Within DFT-PBEsol, CaZn3O4 (calcium zinc oxide) [R3m, no. 160] (-3.6% uniaxial strain along [11-20]) is found to have a reciprocal of the direction-averaged inverse hole effective mass of 1.081 m0, an energy relative to the unstrained structure of 4.166 meV atom⁻¹ and a uniaxial stress (tension positive) of -2.840 GPa.
Within DFT-PBE, K2Na2H4SeS3 [Cm, no. 8] (+4.5% shear strain between [100] and [010]) is found to have a reciprocal of the direction-averaged inverse hole effective mass of 1.073 m0, an energy relative to the unstrained structure of 1.465 meV atom⁻¹ and a shearing stress of 0.405 GPa.
Within DFT-PBEsol, Mg2CdZn3Se6 (magnesium cadmium zinc selenide) [P3m1, no. 156] (-0.5% biaxial strain in the (11-20) plane) is found to have a reciprocal of the direction-averaged inverse hole effective mass of 0.384 m0, an energy relative to the unstrained structure of 0.404 meV atom⁻¹ and a mean in-plane normal stress in the tension-positive convention of -0.447 GPa.
Within DFT-PBEsol, Sr2CdTeO6 [C2/m, no. 12] (on the lattice of Sr2MgTeO6) (remark: doubtful) is found to have a reciprocal of the direction-averaged inverse hole effective mass of 0.940 m0.
Within DFT-PBE, Bi2TaSbO8 [Cm, no. 8] (+0.75% biaxial strain in the (010) plane) (remark: doubtful) is found to have a reciprocal of the direction-averaged inverse hole effective mass of 1.534 m0.
Cd2LaSbO6 [R-3, no. 148] was studied in DFT-PBE, where its reciprocal of the direction-averaged inverse hole effective mass equals 1.991 m0.
ordered YIn0.5Ga0.5O3 [P-6m2, no. 187] (on the lattice of Sc2InGaO6) was studied in DFT-PBEsol, where its reciprocal of the direction-averaged inverse hole effective mass equals 1.205 m0.
ordered Mg2Sn0.5Si0.5O4 [F-43m, no. 216] was studied in LAK (remark: doubtful), where its reciprocal of the direction-averaged inverse hole effective mass equals 3.497 m0.
Within DFT-PBEsol, PbSrSn2O6 (lead strontium tin oxide) [P4/mmm, no. 123] (remark: doubtful) is found to have a reciprocal of the direction-averaged inverse hole effective mass of 1.323 m0.
NaBiSSe [I4_1md, no. 109] (-1.5% biaxial strain in the (110) plane, other dimensions held) was studied in DFT-PBEsol, where its reciprocal of the direction-averaged inverse hole effective mass equals 0.119 m0, its energy relative to the unstrained structure equals 4.008 meV atom⁻¹ and its mean in-plane normal stress in the tension-positive convention equals -1.620 GPa.
Within mBJ, YInAlN3 (yttrium indium aluminum nitride) [P2_1, no. 4] (remark: doubtful) is found to have a reciprocal of the direction-averaged inverse hole effective mass of 2.056 m0.
ordered In1.5Al0.5O3 [R3, no. 146] was studied in optB86b-vdW, where its reciprocal of the direction-averaged inverse hole effective mass equals 2.683 m0.